First-principles data

Compound; System; Functional; Distance from the tin centre to a ligand bromine atom [Å]; Bond angle ∠(Br–Sn–Br) [deg]
gaseous SnBr3⁺; singlet, cation of: tin tribromide; ωB97X-D3(BJ); 2.359; 120